DFT results

According to vdW-DF2, the NiCoFe2 (110) surface [No. 47] (6.1 Å film) has a density of states within about 0.2 eV of the Fermi level of 1.071 states/eV per atom, a spin polarisation near the Fermi level of -69.34 % and a largest spin moment on one atom of 2.778 μB. According to DFT (r2SCAN), the Au3LaAs2 (010) surface [No. 2] (14.1 Å film) has a density of states within about 0.2 eV of the Fermi level of 0.139 states/eV per atom. At the DFT (PBEsol) level, InY2La [No. 119] shows a density of states within about 0.2 eV of the Fermi level of 1.221 states/eV per atom, a mean Fermi velocity of 2.734 10⁵ m/s, a shear modulus (Hill average) of 27.20 GPa, a Young's modulus (Hill average) of 68.57 GPa, an elastic constant C11 of 71.83 GPa and an elastic constant C12 of 39.10 GPa. At the DFT (r2SCAN) level, a thin film exposing the (010) face of CuPdSr3 (about 8 Å thick (on the ordered crystal's own axes), with Ba for the outermost Sr) shows a density of states within about 0.2 eV of the Fermi level of 0.735 states/eV per atom.